Cl4 Cs3 Mg4 Na1 Te4 (P-43m) by r2SCAN+rVV10 → formation energy -1.62 eV per atom
Ni3 Si1 (I-4) by r²SCAN → formation energy -0.36 eV per atom [expt.: Ni3 Si1 (Pm-3m): formation enthalpy -149.1 kJ/mol, or -0.3863 eV/atom (298 K)]
Cs3 S3 Ti1 (Cmce) by r²SCAN → formation energy -1.52 eV per atom
Ag2 Al2 Be3 Mg1 Te8 (P1) by r2SCAN+rVV10 → formation energy -0.47 eV per atom
K2 Pd1 S12 Si5 (P4/nbm) by r²SCAN → formation energy -0.90 eV per atom
Bi11 Gd1 O30 S6 (P1) by r²SCAN → formation energy -1.46 eV per atom
Hf1 Li1 N6 Na1 Zr3 (P3_112) by GGA-PBEsol → formation energy -1.50 eV per atom
I12 Ni1 Sc7 (R-3) by r2SCAN+rVV10 → formation energy -1.27 eV per atom